First-principles data

Task: estimate the r2SCAN+rVV10 result for polar orthorhombic (Pca21) HfO2 with Al on 6.25% of the cation sites and H on 3.12% of the anion sites (stress-free, one quasi-random Hf30Al2O62H2 cell) (remark: not checked against measurements).
Answer: isotropic aggregate bulk modulus, (KV + KR)/2 213 GPa and Hill shear modulus, GH 111 GPa

Q: What does PBEsol on HSE06 geometries give for a Na_Al center in alpha-Al2O3 (charge -1, spin 1/2, about C1 symmetry, nucleus: O with 4 Al at 1.87 to 2.00 Å, 2.78 Å from the atom with the most spin)?
A: The ¹⁷O A_iso is -1.60 MHz, the ¹⁷O anisotropic HFCC A_aniso (A∥ = A_iso + 2A_aniso) is -4.31 MHz, the ¹⁷O quadrupolar coupling constant CQ is 1.79 MHz and the site spin magnetisation (Voronoi-cell integration) is 0.025 electrons.

Task: estimate the r2SCAN meta-GGA result for N diffusion along the Σ3 (110) twist grain boundary in bcc Mo (remark: this method missed its lab check).
Answer: Q ∥ [1-12] (incl. any defect formation) 1.66 eV, Q ∥ [1-1-1] (incl. any defect formation) 1.69 eV, activation energy difference relative to bulk diffusion, along the easiest direction 0.87 eV and ΔQ + E_seg for the direction of lowest activation energy, with ΔQ = Qgb − Q_bulk -0.50 eV

Task: estimate the r2SCAN+rVV10//rev-vdW-DF2 result for Si2H6 adsorbed on Si-terminated Mo3Si(110) precovered with 14.8 F per nm² (1.35 nm² cell) (remark: the same calculation in rev-vdW-DF2 missed its lab check on clean surfaces; the surface itself rearranges; the layer rearranges into a lower form than its reference; it may split as it lands; may include a further rebuilding of the surface).
Answer: adsorption energy E_ads (negative = bound) -0.32 eV

Task: estimate the r2SCAN meta-GGA result for a nearest-neighbor Al_La–N_O pair in A-La2O3 (in its lowest form at each charge) (remark: the supercell may bias an open shell's anisotropy; not checked against measurements).
Answer: slope of defect formation energy vs. (001) biaxial tensile strain, charge state +4, Fermi level at VBM 41 meV/%, strain sensitivity of the defect formation energy under [100] uniaxial tensile stress, signed minimum over orientations (q = +4, Fermi level at VBM) -17 meV/% and strain coefficient of the formation energy (tension positive) for uniaxial loading along [100] with free lateral relaxation, most positive over orientations, charge +4, Fermi level at EV 32 meV/%

Task: estimate the r2SCAN meta-GGA result for Pt_i diffusion in zinc-blende GaAs (path: the lowest for long-range travel, charge 0) (remark: this method missed its lab check).
Answer: migration volume (positive if pressure raises the barrier) -1.6 Å3, dE_m/dε for in-plane biaxial strain, (001) plane (ε > 0 in tension, min. over orientations) 5 meV/%, rate of change of the diffusion barrier with equibiaxial tensile strain in the (001) plane, highest value over orientations 15 meV/%, min. dE_m/dε over orientations (uniaxial stress ∥ [110], tensile ε > 0) -13 meV/% and upper limit over orientations of the slope of hopping barrier versus tensile strain, uniaxial loading along [110] 28 meV/%

Task: estimate the HSE06 on r2SCAN geometries result for an In atom (bonded to 6 O; 2.56 Å from the defect) at interstitial H (charge -1; as a hydroxyl; nearest metals Ga at 2.3 Å, In at 2.3 Å, In at 2.6 Å, In at 2.9 Å and Ga at 2.9 Å) in amorphous In-Ga-Zn-O (In:Ga:Zn = 3:2:1) (remark: such values missed their lab check, which had only other elements; a learned potential made the glass; it may ionize in a larger cell; metals trap two of the electrons, and in HSE06 such forms are almost never as stable as charge +1; the sign means little, as η is near 1).
Answer: ¹¹⁵In quadrupolar coupling constant C_Q -225 MHz

Task: estimate the r2SCAN on r2SCAN+rVV10 geometries result for intact adsorbed CO on hydroxylated monoclinic HfO2(001), with 7.6 bridging OH per nm² (coverage 0.95 per nm²).
Answer: adsorbate-induced vacuum level shift relative to the adsorbate-free surface -0.26 eV

Task: estimate the r2SCAN meta-GGA result for a nearest-neighbor P_Si–Ti_Si pair in β-Si3N4 (charge -2, C1 symmetry, further mode above the host's phonon bands: the only one, largest on an N with 2 Si as neighbours).
Answer: harmonic wavenumber 1219 1/cm

Task: estimate the ωB97M-V//ωB97X-D3(BJ) result for the gas-phase reaction HfCpCl3 + Si(NH2)(OSiH3)3 → Hf(NHSi(OSiH3)3)CpCl2 + HCl (second reactant: a molecular model of an amino group on oxide; surface modeled: silicon oxynitride) (remark: another of the model's groups binds in the highest saddle, which may lie too low).
Answer: Eckart tunnelling correction κ for the highest-energy TS at 100 °C 1, Eckart tunnelling correction κ for the highest-energy TS at 200 °C 1, Eckart tunnelling correction κ for the highest-energy TS at 300 °C 1 and Eckart tunnelling correction κ for the highest-energy TS at 400 °C 1

Task: estimate the r2SCAN-D4/SMD//B3LYP-D4 result for the aqueous-phase attack of the OH⁻ ion that cleaves the Si–N bond of Si(NH2)2(OH)-NHSiH3 (a cluster representing silicon nitride) (2 further explicit waters, etchant at 1 mol/L, associative path) (remark: this method missed its lab check).
Answer: complexation free energy at 25 °C (reactant complex minus separated reactants) -9.9 kJ mol⁻¹, ΔG_TS1 referenced to the separate reactants (Si–O bond making and H transfer, T = 25 °C) 51.4 kJ mol⁻¹, Gibbs free energy of the intermediate (adduct) relative to the separated reactants at 25 °C 15.1 kJ mol⁻¹, Gibbs free energy of TS2 (Si–N bond cleavage with 2 H transfers) relative to the separated reactants at 25 °C 40.2 kJ mol⁻¹ and Gibbs free energy of the product complex relative to the separated reactants at 25 °C -36.5 kJ mol⁻¹

Q: What does r2SCAN+rVV10 give for scandium-doped, cation-deficient Zn0.67Mg0.33O, hexagonal BN-like polymorph with planarity enforced, 12.5% dopant and 6.25% compensating vacancies on cation sites (stress-free, one quasi-random Zn23Mg16Sc6O48 cell)?
A: The cell volume per cation is 22.79 Å3 and the unit-cell c/a ratio is 1.243.

Q: What does r2SCAN meta-GGA give for the As_Al defect near the Al2O3/In0.5Ga0.5As(001) interface with cation termination (2.1 Å into the amorphous Al2O3 from interface 1, the upper cation-terminated (001) face of In0.5Ga0.5As against Al2O3, at a site bonded to 6 O, Fermi level at the VBM of In0.5Ga0.5As, against grey As and fcc Al) (remark: one site in one model; not checked against measurements)?
A: The E^f (q = +2) is 6.56 eV and the E^f (q = +1) is 6.89 eV.

Task: estimate the r2SCAN + one-dimensional multiphonon theory with HSE06 coupling result for an Au_Ga center in β-Ga2O3 (on the Ga site with 6 O neighbours at a mean 2.00 Å, net spin 1 μB at charge -1 and 0 μB at charge -2) (remark: it has rearranged away from the named sites; one vibration describes it poorly; the host also self-traps holes; other routes probably dominate; such values missed their lab check badly, and real capture can be far faster).
Answer: hole-capture cross section of the -2 charge state at 300 K, direct multiphonon process 1.7e-18 cm²

Task: estimate the ωB97M-V//ωB97X-D3(BJ) result for the gas-phase dissociation AlCl(NMe2)2⁺ → AlCl(NMe2) + NMe2⁺ (rearranged) (remark: not checked against measurements).
Answer: energy change on dissociation at 0 K 1.81 eV

Task: estimate the RPBE//rev-vdW-DF2 result for decomposition of adsorbed SiH3SiH to adsorbed SiH3 and adsorbed SiH on Co/Si-terminated CoSi2(110) (remark: not checked against measurements).
Answer: reaction energy E_rxn, non-interacting separate adsorbates -0.29 eV

Task: estimate the optB88-vdW on rev-vdW-DF2 geometries result for an ordered monolayer of the alcohol C8H18O (R-OH → RO* + H*, R = octyl, H* on a surface anion) on clean rutile GeO2(110) slab (2.8 molecules per nm², 1 per cell) (remark: this kind of calculation missed its lab check; sensitive to the slab's thickness; such changes were mostly too negative).
Answer: WF shift vs. uncoated substrate (flat-band vacuum-level step) -1.65 eV

Q: What does r2SCAN+rVV10 give for the reaction Ti-O + NH3 → Ti-NH2 + H-O of one molecule with one Ti-O bond in glassy TiSi2O6 (at one 2.18 Å bond picked for a low product, with the attacked Ti bonded to 6 O, and the leaving O to 3 Ti at angles of 92° and 98° to the bond) (remark: this method missed its lab check on reaction energies; a learned potential made the glass; other bonds change too; the search is unsure in glasses with a metal)?
A: The energy of the product minus that of the free molecule plus the empty glass is -1.06 eV.

Q: What does r2SCAN with HSE06 band edges give for interstitial Pt in beta-MoSi2 (P6222) (remark: a lower state may be missing; this method missed its lab check)?
A: The sole stable charge state is 0.00 e.

Task: estimate the r2SCAN+rVV10//rev-vdW-DF2 result for cyclo[C(CC)CCHCHCH]* -> CCHCHCHCCC* on Al/Ru-terminated RuAl(110) (remark: the same calculation in rev-vdW-DF2 missed its lab check; the slab's lower magnetic state isn't used).
Answer: ETS − EIS, with the adsorbed reactant as initial state 1.14 eV

Task: estimate the CCSD(T)//ωB97X-D3(BJ) result for dissociative electron attachment to gas-phase C2F5CH2OH yielding rearranged CF3CF2CHOH⁻ and H (parent molecule: 2,2,3,3,3-pentafluoro-1-propanol) (remark: not checked against measurements).
Answer: thermochemical reaction threshold ΔE(0 K) 0.45 eV

Task: estimate the r2SCAN+rVV10//rev-vdW-DF2 result for decomposition of adsorbed Hf(NH2)(HF)F2 to adsorbed Hf(NH2)F2 and adsorbed HF on Hf/N-terminated HfN(100) (remark: the same calculation in rev-vdW-DF2 missed its lab check; freeing the products takes more than this barrier; a reactant or product has no intact minimum).
Answer: ETS − EIS, with the adsorbed reactant as initial state 0.06 eV

Q: What does HSE06 on r2SCAN geometries give for the recoil ejection of SiH from the surface of 4H-SiC(0001) with each top-layer Si atom saturated by one H (kick along the outward normal to the group SiH as a whole, which has 3 Si-C bonds to the surface and whose Si lies 1.49 Å below the highest atom, 0.98 nm² cell at 0 K) (remark: not checked against measurements)?
A: The energy required to fully detach neutral SiH without re-optimisation of either fragment is 10.54 eV.

Task: estimate the BEEF-vdW on rev-vdW-DF2 geometries result for an ordered monolayer of the thiol C4H10S (R-SH → RS* + ½ H2, R = butyl) on bare (001) facet of the β polymorph of Mo2N (3.69 molecules per nm², 2 per cell) (remark: this kind of calculation missed its lab check; r2SCAN+rVV10's magnetism here may be an artefact; such changes were mostly too negative).
Answer: work function shift ΔΦ on coating -1.21 eV